Computed values

We ran GW (G0W0@PBE) on cubic diamond (C) and found that its computed smallest direct gap is 7.376 eV. In experiments on it, the smallest direct gap is 7.02 eV (diamond, single crystal, 295 K, type IIb, optical).